DFT results

Formula & Case & Functional & Remark & Smallest-magnitude principal value of the ²⁹Si hyperfine tensor [MHz] & ²⁹Si hyperfine parameter A2 (principal values ordered by magnitude) [MHz] & Largest-magnitude principal value of the ²⁹Si hyperfine tensor [MHz] \\
\hline
Si & V_Si-O_i associate, charge +1, spin 1/2, about C2v symmetry, nucleus: Si with 4 Si at 2.35 Å, 3.86 Å from the atom with the most spin, mean of 2 alike & hybrid DFT (HSE06) & the isotropic part lacks core polarization & -7.51 & -9.43 & -10.6 \\
4H-SiC & Cl_C-V_Si associate, 4H polytype, charge +2, spin 3/2, on the hexagonal site of Si and the quasi-cubic site of C, about Cs symmetry, nucleus: Si with 4 C at 1.85 to 1.89 Å, 1.85 Å from the atom with the most spin, mean of 2 alike & hybrid DFT (HSE06) & a state with opposed spins is lower; the ground state is unsure; the isotropic part lacks core polarization & 10.8 & 10.9 & 11.2 \\
beta-Si3N4 & Fe_i, charge 0, spin 1, about S6 symmetry, nucleus: Si with 4 N at 1.73 to 1.74 Å, 5.76 Å from the atom with the most spin, mean of 6 alike & hybrid DFT (HSE06) & the isotropic part lacks core polarization & 0.24 & 0.46 & 0.53 \\